Q: What does r2SCAN meta-GGA give for an extra Y atom in organosilicate glass (SiCOH) with CH2 as a quarter of its bridges (charge +2, mean over cells' lowest sites) (remark: the glass is a bond-switching model)?
A: The Bader partial charge of yttrium is 1.75 e and the total magnetic moment is 1 μB.

Q: What does r2SCAN meta-GGA give for Y-for-W substitution in amorphous Ru46W28N26 (mean over sites) (remark: a learned potential made the glass)?
A: The Bader partial charge of yttrium is 1.75 e, the volume enclosed by the zero-flux surfaces around Y is 12.5 Å^3, the magnetic moment of Y is 0 μB and the dNN of Y is 2.23 Å.